Simulation summary

## fcc Ir(111)/C (6.9 atoms/nm²)/fcc Ir(111) interface, listed from the bottom up, close-packed rows parallel, the two leads aligned
r2SCAN meta-GGA results
remark: an idealized interface
net Bader charge per unit area of the C: -4.3 e/nm²